Simulation summary

| crystal | symmetry | functional | result | experiment |
|---|---|---|---|---|
| Sn2Ru | No. 140 | PBEsol | density 9.75 g/cm³; energy above competing phases 49 meV/atom; states at Fermi level 0.61 per eV per atom | - |
| HgCuS2 | No. 122 | HSE06 | density 6.40 g/cm³; energy above competing phases 127 meV/atom | - |
| MoTaCa2O6 | No. 11 | r2SCAN+U | density 6.14 g/cm³; energy above competing phases -13 meV/atom | - |
| fcc Zr | - | r²SCAN | density 6.49 g/cm³; energy above competing phases 70 meV/atom; cohesive energy 5.62 eV/atom; states at Fermi level 1.43 per eV per atom | Zr (hcp, P63/mmc): density = 6.51 g/cm³ (293 K), cohesive energy = 146 kcal/mol, or 6.33 eV per atom (heat of sublimation) |
| Al4Zn2Na | No. 65 | r²SCAN | density 3.43 g/cm³; energy above competing phases 23 meV/atom; cohesive energy 2.64 eV/atom; states at Fermi level 0.26 per eV per atom | - |
| Ag6ZnSn | Amm2 | r²SCAN | density 9.76 g/cm³; energy above competing phases 41 meV/atom; cohesive energy 2.72 eV/atom; states at Fermi level 0.27 per eV per atom | - |
| BaLa4Cu4FeO13 | P4/m | r2SCAN+U | density 6.91 g/cm³; energy above competing phases -3 meV/atom; states at Fermi level 0.26 per eV per atom | - |
| Hg2W3O8 | P63mc | r2SCAN+U | density 10.70 g/cm³; energy above competing phases 380 meV/atom | - |
| SnCdSbP | No. 9 | r²SCAN | density 5.34 g/cm³; energy above competing phases 22 meV/atom; cohesive energy 2.68 eV/atom | - |
| Sc2HfN3 | P-3m1 | r²SCAN | density 7.52 g/cm³; energy above competing phases 13 meV/atom; cohesive energy 6.95 eV/atom; states at Fermi level 0.17 per eV per atom | - |
| weberite-type NbGd3O7 | No. 63 | r²SCAN | density 7.49 g/cm³; energy above competing phases -5 meV/atom; cohesive energy 7.05 eV/atom | - |
| ZnLiRbS2 | No. 119 | r2SCAN+rVV10 | density 3.48 g/cm³; energy above competing phases -42 meV/atom; cohesive energy 3.38 eV/atom | - |
| Ti4GeC3 | No. 194 | r²SCAN | density 5.31 g/cm³; energy above competing phases -3 meV/atom; cohesive energy 6.64 eV/atom; states at Fermi level 0.30 per eV per atom | - |
| AlInMnS4 | No. 160 | r2SCAN+rVV10 | density 3.52 g/cm³; energy above competing phases 71 meV/atom; cohesive energy 4.17 eV/atom | - |
| GaCuSr2 | No. 160 | optB86b-vdW | density 3.98 g/cm³; energy above competing phases 24 meV/atom; states at Fermi level 0.82 per eV per atom | - |
| Zr9TiIn2 | Pmmm | PBEsol | density 7.09 g/cm³; energy above competing phases 50 meV/atom; states at Fermi level 1.18 per eV per atom | - |